When AsScSeTe₂ (R3̄m) is calculated with rVV10, the formation energy is -0.67 eV/atom.